Computed values

HSEsol predicts that In3Co2Zr3 (space group No. 157) has a DOS within ~0.4 eV of EF of 0.370 states/eV per atom. r²SCAN+rVV10 predicts that an Al_Fe center in WFeBa2O6 (space group No. 225) (site fraction 1/4) has a DOS within ~0.4 eV of EF of 0.135 states/eV per atom, a spin polarisation near the Fermi level of -97.21 %, a M_tot per cell of 11 μ_B and a largest local spin magnetic moment μ_spin of 3.642 μ_B. AM05 predicts that Zn substituting for Mo in MoAl5 (space group R-3c) (1 in 8) has a DOS within ~0.4 eV of EF of 0.326 states/eV per atom. BEEF-vdW gives Fe substituting for Ir in TiIrCoAl (space group F-43m) (1 in 8) a DOS within ~0.4 eV of EF of 0.424 states/eV per atom, a M_tot per cell of 7.001 μ_B and a largest local spin magnetic moment μ_spin of 0.906 μ_B. HSE06 predicts that a Cu_Ag center in AgRu4MoNb2 (space group No. 123) (site fraction 1/4) has a DOS within ~0.4 eV of EF of 0.501 states/eV per atom. HSE06 predicts that a Ga_Si center (site 3 of 3) in GeSiCSn (space group No. 8) (16.7% Ga substitution) has a DOS within ~0.4 eV of EF of 0.076 states/eV per atom. PBEsol+D3(BJ) gives CuGaAl (space group P4/nmm) a DOS within ~0.4 eV of EF of 0.281 states/eV per atom. PBEsol predicts that a V_C^0 center in AlNbC (space group No. 129) (periodic cell with 48 atoms) has a DOS within ~0.4 eV of EF of 0.424 states/eV per atom. v2-sregTM gives an Al_Co center (next to 9 Co and 3 Pd) in PdCo (space group No. 187) (6.25% Al substitution) a DOS within ~0.4 eV of EF of 0.947 states/eV per atom, a spin polarisation near the Fermi level of -60.95 %, a M_tot per cell of 31.2 μ_B and a largest local spin magnetic moment μ_spin of 2.065 μ_B. vdW-DF-C09 predicts that In5Ru4La9 (space group No. 139) has a DOS within ~0.4 eV of EF of 0.773 states/eV per atom. r2SCAN gives Ti3Pt4Si4 (space group Immm) a DOS within ~0.4 eV of EF of 0.470 states/eV per atom, a modulus of rigidity (Hill average) of 83.42 GPa, a Young's modulus (Voigt–Reuss–Hill average) of 219.8 GPa, a Poisson's ratio (Voigt–Reuss–Hill average) of 0.317, an aggregate compressional wave velocity VP of 5.494 km s⁻¹ and a polycrystalline transverse sound velocity of 2.841 km s⁻¹. r2SCAN predicts that an As_Te center (3-fold site) in HfCu2Rb2Te4 (space group No. 12) (12.5% As substitution) (remark: doubtful) has a DOS within ~0.4 eV of EF of 0.226 states/eV per atom.